Simulation summary

An O atom (in a molecule with no bond to the surface; bonded to C and Si; one of 4 alike) of intact adsorbed Si(OEt)4 on a-SiO₂ (4.1 OH/nm²) (adsorbed at an areal density of 0.69/nm²) was studied in r2SCAN on r2SCAN+rVV10 geometries (remark: one small patch, and a learned potential made the glass; the surface is metastable, as it has a lower form), where its ground-state q_Bader(O) equals -1.39 e, its Bader charge of O with the core hole (hole charge included) equals -0.79 e, its Bader electron gain ΔN of the adsorbate in response to core ionization (overestimates the transferred charge) equals 0.05 and its range (max − min) of O 1s shifts over like atoms in the initial-state approximation equals 0.63 eV. Within r²SCAN, the Rh interstitial in m-hafnium(IV) oxide (in the q = -1 charge state) is found to have an O Bader charge (one atom, 2.8 Å from the defect center) of -1.30 e, a Hf Bader charge (one atom, 2.8 Å from the defect center) of 2.58 e, an O QTAIM charge (single atom, 2.9 Å from the defect centre, lower-valued of 2 site types there) of -1.35 e, an O QTAIM charge (single atom, 2.9 Å from the defect centre, higher-valued of 2 site types there) of -1.29 e, a Hf Bader charge (one atom, 2.9 Å from the defect center) of 2.61 e and an O QTAIM charge (single atom, 3.1 Å from the defect centre, lower-valued of 2 site types there) of -1.36 e. An O vacancy next to N on the O site in indium gallium zinc oxide (InGaZnO₄) in P2/m, #10 (Ga and Zn ordered in rows, charge -1, on the O site with 2 Ga at 1.88 to 2.15 Å and 2 Zn at 1.97 Å and the O site with 2 Ga at 1.90 Å and 2 Zn at 1.99 to 2.34 Å, atom: O with 2 Ga at 1.85 to 2.29 Å and 2 Zn at 1.93 to 2.03 Å, 2.8 Å from the defect) was studied in r²SCAN, where its O Bader charge q (ground state) equals -1.32 e and its Δq_Bader(O) relative to the pristine bulk equals -0.02 e. A surface O atom (bonded to H and 2 Al, and to Al of the adsorbate; donating 2 H bonds to O; 0.2 Å above the adsorbate-free surface's top heavy atom) beside intact adsorbed AlEt3 on hydroxylated α-Al2O3(0001), with 15.3 bridging OH per nm² (coverage 0.73 per nm²) was studied in r2SCAN on r2SCAN+rVV10 geometries, where its ground-state q_Bader(O) equals -1.57 e and its Bader charge of O with the core hole (hole charge included) equals -1.15 e.